First-principles data

* BiOSbSe2 (Cmc2_1): SevenNet-l3i5 (machine-learned potential) largest normal-mode wavenumber at the simulation cell's Brillouin-zone center 401.3 1/cm